Simulation summary

With HSE06+rVV10 on r2SCAN+rVV10 geometries, we obtain for a lone cesium (Cs) atom on free-standing monolayer h-BN with a six-atom vacancy cluster forming one ring (as-landed position, N_sheet = 66 with PBC) a HOMO energy relative to the vacuum level on the atom's side of -4.05 eV and an ε_LUMO relative to E_vac on the atom's side of -2.09 eV.
With HSE06+rVV10 on r2SCAN+rVV10 geometries, we obtain for one Ca atom on free-standing monolayer 1T-SnS2 with two S vacancies, one in each face and as close as they can be (where it lands, in a periodic sheet of 46 atoms) a HOMO energy relative to the vacuum level on the atom's side of -5.15 eV and an ε_LUMO relative to E_vac on the atom's side of -3.75 eV.
With r2SCAN+rVV10, we obtain for single Pb atom on free-standing monolayer 1H-WSe2 with a V_WSe3 vacancy complex (one W and three neighbouring Se, cut from the upper face) (binding site reached from above, in-plane periodic sheet, 77 atoms per cell excluding the adatom) a HOMO energy relative to the vacuum level on the atom's side of -4.67 eV and an ε_LUMO relative to E_vac on the atom's side of -4.28 eV.
With r2SCAN+rVV10, we obtain for one Sc atom on suspended single-layer 1H-WS2 with a vacancy cluster of one W plus its six nearest-neighbour S atoms (as-landed position, N_sheet = 74 with PBC) a HOMO energy relative to the vacuum level on the atom's side of -5.68 eV and an ε_LUMO relative to E_vac on the atom's side of -5.28 eV.